DFT results

At the r²SCAN+rVV10 level, the reaction HfI* + F* + HI(g) → HfI2* + HF(g) at a top Hf atom (originally bonded to 6 F) on amorphous HfF4 (1.39 nm² cell) (remark: not checked against measurements; one site of one small amorphous model) shows a reaction energy of ligand uptake of 0.45 eV.

According to LAK on r²SCAN geometries, a Ga atom (bonded to 4 O; 3.50 Å from the defect) at an O vacancy (charge 0; the missing O was bonded to 1 In, 2 Ga and 1 Zn; nearest metals In at 1.4 Å, Ga at 1.8 Å, Zn at 2.5 Å, Ga at 2.5 Å and Ga at 3.5 Å) in In-Ga-Zn oxide (amorphous, 1:2:1 metal atomic ratio) (remark: such values missed their lab check; a learned potential made the glass; the sign means little, as η is near 1) has a ⁷¹Ga NMR quadrupolar coupling parameter C_Q of -19.3 MHz.

According to B2GP-PLYP-D3(BJ)//ωB97X-D3(BJ), the gas-phase ion-pair formation e⁻ + SnH2Me2 → SnH2Me⁺ + CH3⁻ + e⁻ (remark: not checked against measurements) has a thermochemical threshold at 0 K of 10.02 eV.

At the r²SCAN+rVV10//rev-vdW-DF2 level, the reaction AlH3(N(CH3)3)* → AlH3* + N(CH3)3* on Al/Ni-terminated NiAl(110) precovered with 12.8 Al per nm² (0.94 nm² cell) (remark: the same calculation in rev-vdW-DF2 missed its lab check on clean surfaces' barriers; only an estimate, as no saddle converged; the clean surface's value is doubtful) shows a ΔΔE_TS (covered − clean, each vs. gas phase) of 1.01 eV.

At the CCSD(T)//ωB97X-D3(BJ) level, e + Nb(OH)4 → OH + Nb(OH)3+ + 2e (dissociative ionization, gas phase) (remark: not checked against measurements) shows a thermochemical threshold at 0 K of 10.76 eV.

At the PBEsol level, Zn-substituted m-phase ZrO2 (P21/c) with a Zn cation fraction of 6.25% and a compensating O-vacancy fraction of 3.12% (stress-free, one quasi-random Zr30Zn2O62 cell) (remark: not checked against measurements) shows a direction-averaged optical permittivity of 5.20.

At the harmonic transition-state theory on rev-vdW-DF2 level, the reaction TiCl* → Ti* + Cl* on Si-terminated C54-TiSi2(111) precovered with 8.8 Si per nm² (1.36 nm² cell) (remark: this method missed its lab check on clean surfaces' barriers) shows a log10 of the rate constant of the forward reaction in s⁻¹ at 200 °C of 0.9, a log10 of the rate constant of the forward reaction in s⁻¹ at 300 °C of 2.8, a log10 of the rate constant of the forward reaction in s⁻¹ at 400 °C of 4.2 and a log₁₀(k_−1/s⁻¹), reverse step, per site with θ = 1 for each reacting adsorbate, T = 300 °C of 10.5.

At the RPBE level, an interfacial Si dangling bond (O₂Si back-bonds) at the Si(110)/SiO2 interface (1.4 Å into the amorphous SiO2 from interface 1, total charge 0, reaction: Si• + HCl → Si-Cl + H) (remark: one path at one site in one model; not checked against measurements) shows an EIS relative to neutral DB + HCl(g) of 1.27 eV, an energy of the transition state with respect to the neutral dangling bond plus free HCl of 1.76 eV, an energy of the final state with respect to the neutral dangling bond plus free HCl of 1.41 eV and an E(separated products) − E(separated reactants) of 1.09 eV.

At the rev-vdW-DF2 level, O3(ad) on a Ru(0001) slab preloaded with 2.5 acac ligands per nm² (1.59 nm² cell, acac: acetylacetonate) (remark: includes a transfer of charge that depends on the cell, and is probably overstated; an adsorbed state may be short-lived; only a state on top of the layer, and a chemisorbed one may have been missed; it may split as it lands) shows an adsorbate net charge from Bader charge analysis of -0.66 e, a change in work function due to adsorption of 0.92 eV and a highest harmonic wavenumber of the adsorbate of 985 1/cm.

According to PBEsol ΔSCF on r²SCAN+rVV10 geometries, an O atom (bonded to C, and to Ru of the surface; one of 3 alike) of intact adsorbed tricarbonyl(2,3-dimethylbutadiene)ruthenium on clean RuAl(110) surface (coverage 1.00 per nm²) (remark: its lab check passed, but had no case like this; at best metastable, as a reacted form is lower) has a binding energy of the O 1s photoemission line (zero at the Fermi level, calibrated using one measured line) of 531.11 eV.

According to r2SCAN, an O atom (bonded to 2 Ga and 1 Zn; 3.85 Å from the defect) at an O vacancy holding one H (charge +1; as H on metal; the missing O was bonded to 1 In, 1 Ga and 1 Zn; nearest metals Zn at 1.9 Å, In at 2.1 Å, Ga at 2.7 Å, Zn at 3.4 Å and Zn at 3.4 Å) in amorphous InGaZnO4 with a low mass density of 5.53 g cm⁻³ (remark: not checked against measurements; a learned potential made the glass; includes a lasting rearrangement of the glass; without the cell's charged background, about 0.2 eV higher per unit of positive charge; with the core hole its sign may differ) has an initial-state contribution to the O 1s binding energy shift from the average over O atoms in the defect-free film of 0.30 eV and an initial-state contribution to the O 1s binding energy shift, referenced to the same atom with no defect present of 0.09 eV.

At the RPBE//rev-vdW-DF2 level, Rh(acac)3 adsorbed on Rh(111) precovered with 3.8 NH per nm² (1.57 nm² cell, acac: acetylacetonate) (remark: the same calculation in rev-vdW-DF2 missed its lab check on clean surfaces) shows an Ead (negative = bound) of 2.83 eV and a weakening of adsorption relative to the clean surface (positive if weaker) of 1.28 eV.

At the RPBE//rev-vdW-DF2 level, the dissociation of adsorbed Ta(NH3)F2 to adsorbed TaF2 and NH3 on N-terminated ε-TaN(10-11) (remark: the barrier may be too low, as DFT didn't follow the whole path) shows an energy barrier for the surface reaction from the adsorbed initial state of 0.46 eV.

At the harmonic transition-state theory on r²SCAN+rVV10//rev-vdW-DF2 level, the bond scission of adsorbed CH2CHCH2O that gives CH2CHCH2* and O* on copper (111) (remark: the same calculation in rev-vdW-DF2 missed its lab check on barriers) shows a log10 of the rate constant of the forward reaction in s⁻¹ at 200 °C of 4.5, a log10 of the rate constant of the forward reaction in s⁻¹ at 300 °C of 6.0, a log10 of the rate constant of the forward reaction in s⁻¹ at 400 °C of 7.1 and a log₁₀(k_−1/s⁻¹), reverse step, per site with θ = 1 for each reacting adsorbate, T = 300 °C of 6.0.

According to PBE0-D3(BJ)//ωB97X-D3(BJ), the gas-phase dissociative ionization e⁻ + TeMe(vinyl) → TeMe + C2H3⁺ + 2 e⁻ (remark: not checked against measurements) has a thermochemical threshold at 0 K of 11.32 eV.

According to HSE06, O vacancy close to the GaN(0001)/Al2O3 interface (3.8 Å into the amorphous Al2O3 from interface 2, the N face, (000-1), of GaN against Al2O3, at a site bonded to 4 Al) (remark: one site in one model; one charge is only metastable; the glass itself may hold the carrier; not converged with the cell's size; a lower structure may be missing; this method missed its lab check; includes rebonding) has an offset ΔQ of the potential energy minima in the configuration coordinate diagram, +2/0 of 8.9 amu^½ Å.

According to r2SCAN, an O atom (bonded to 3 Ga and 1 Zn at 1.88 to 2.11 Å) in In-Ga-Zn oxide (amorphous, 1:4:1 metal atomic ratio) (defect-free, quenched sample 1) (remark: such values missed their lab check; a learned potential made the glass) has a ¹⁷O quadrupole coupling C_Q (eQV_zz/h) of -1.92 MHz and an EFG asymmetry parameter η of 0.83.

At the r²SCAN+rVV10//rev-vdW-DF2 level, solid Ga(CH2SiMe3)3 (CH2SiMe3 has SMILES C[Si](C)(C)[CH2-]) (molecular crystal, space group P-1, 2 formula units per primitive cell, hypothetical packing copied from the In analogue) (remark: the same calculation in rev-vdW-DF2 missed its lab check on differences between like compounds) shows an electronic energy change on sublimation (no vibrational terms) of 107.8 kJ mol⁻¹ and an enthalpy of sublimation at 298 K, estimated as the static sublimation energy minus 2RT of 102.8 kJ mol⁻¹.

At the r²SCAN-D4//ωB97X-D3(BJ) level, the gas-phase dissociative ionization e⁻ + MoCp2Me2 → MoCp2Me⁺ + CH3 + 2 e⁻ (remark: not checked against measurements; a ground state's spin is unsure) shows a thermochemical threshold at 0 K of 7.46 eV.

At the LAK on r²SCAN geometries level, a Zn atom (bonded to 4 O; 3.81 Å from the defect) at an O vacancy holding one H (charge -1; as H on metal; the missing O was bonded to 4 In; nearest metals In at 1.7 Å, In at 2.2 Å, In at 2.3 Å, In at 2.6 Å and In at 3.7 Å) in In-Ga-Zn oxide (amorphous, 5:1:6 metal atomic ratio) (remark: such values missed their lab check; a learned potential made the glass; it may ionize in a larger cell; metals trap two of the electrons, and in HSE06 such forms are almost never as stable as charge +1) shows a ⁶⁷Zn quadrupole coupling constant (C_Q) of -20.0 MHz.

At the r²SCAN+rVV10 level, the reaction Al(iBu)3 → C12H26Al* + H* (by C-H scission; Al(iBu)3 = triisobutylaluminium) on bare Mo(110) (1.54 nm² cell) (remark: not checked against measurements) shows an energy change from isolated reactants to adsorbed products, surface annealed of -3.38 eV.

According to r²SCAN + T-matrix and Boltzmann transport, a substitutional C impurity at the O site (C_{O}) in rutile GeO2 (No. 136) (neutral, 1e20 defects/cm³, averaged over directions) (remark: this method missed its lab check; the change in the bonds probably reaches beyond the atoms calculated) has a κph at 300 K for a 20 nm phonon-boundary scattering length of 14.0 W/m-K, a κph at 300 K for a 100 nm phonon-boundary scattering length of 24.7 W/m-K and a κph at 300 K for a 1000 nm phonon-boundary scattering length of 37.4 W/m-K.

At the r²SCAN-D4//ωB97X-D3(BJ) level, the gas-phase dissociative ionization e⁻ + TaCl5(py) → TaCl5 + pyridine⁺ + 2 e⁻ (py: pyridine) (remark: not checked against measurements) shows a thermochemical threshold at 0 K of 10.05 eV.

According to r²SCAN on r²SCAN+rVV10 geometries, an N atom (bonded to 2 C and Si, and to Mg of the surface) of intact adsorbed SiMe3(NMe2) on clean MgO(100) surface (coverage 0.71 per nm²) has a ground-state QTAIM charge of N of -1.50 e, a Bader charge on N in the core-hole state, including the charge of the hole of -1.32 e and an adsorbate Bader electron gain in the core-hole state (overstates charge transfer) of 0.10.